Simulation summary

- PtTeSe (P21/m): r2SCAN+D4 magnetic moment per atom 0.00 μB/atom
- Ag8Cd3AuGe4Te12Se4 (Cm): r2SCAN+rVV10 magnetic moment per atom 0.00 μB/atom
- SmGeO (R-3m): r²SCAN (remark: 4f moments left out) magnetic moment per atom 0.00 μB/atom
- Mg2Pt (Fd-3m): r²SCAN magnetic moment per atom 0.00 μB/atom